Simulation summary

At the r2SCAN+U (on a learned potential's structures, which DFT didn't relax again where its forces were small, with any size correction from that potential's own relaxations) level, olivine-type beryllium aluminate shows a hydrogen interstitial migration energy along the most favorable pathway of 0.287 eV.

According to r2SCAN (on a learned potential's structures, which DFT didn't relax again where its forces were small, with any size correction from that potential's own relaxations), InNY3 (space group Pm-3m) (ion: H, by: interstitial, directions: 1) has a hydrogen interstitial migration energy along the most favorable pathway of 0.52 eV.

According to r2SCAN (on a learned potential's structures, which DFT didn't relax again where its forces were small, with any size correction from that potential's own relaxations), BaMo4O16Sm2 (space group C2/c) has a hydrogen interstitial migration energy along the most favorable pathway of 0.447 eV.

According to r2SCAN (on a learned potential's structures, which DFT didn't relax again where its forces were small, with any size correction from that potential's own relaxations), AlGaO4Zn (space group Imma) has a hydrogen interstitial migration energy along the most favorable pathway of 0.51 eV.

According to r2SCAN (on a learned potential's structures, which DFT didn't relax again where its forces were small, with any size correction from that potential's own relaxations), Ga2GeO5 (space group Pnnm) has a hydrogen interstitial migration energy along the most favorable pathway of 1.141 eV.